Simulation summary

Hf₂W₃Zn (R-3m, rhombohedral) | r2SCAN meta-GGA | G-modulus: 74 GPa | elastic modulus (E): 197 GPa
Ta4PtC3 (P63/mmc) | DFT (PBEsol) | G-modulus: 144.8 GPa | elastic modulus (E): 375 GPa